ordered Cd₀.₈Zn₀.₂Te (#160) was studied in PET-MAD-S 1.6 (machine-learned potential), where its volume equals 33.8 Å³/atom.

Within DFT-r2SCAN, AlCuNi (#156) is found to have a volume of 12.0 Å³/atom.

GeSi₂C₂ (#160) was studied in DFT-r2SCAN, where its density of states within about 0.2 eV of the Fermi level equals 0.208 states/eV per atom.

Nb₂LiNaO₆ (#146) (uniaxial [0001] strain of -0.8%) was studied in GLLB-SC, where its theoretical band gap equals 5.70 eV.